Computed values

Q: What does DFT (r2SCAN) give for an Cd atom inserted into amorphous SiO2 (net charge 0, mean of per-cell minimum-energy sites) (remark: this method missed its lab check; a learned potential made the glass)?
A: The distance from Cd to its nearest atom is 3.40 Å.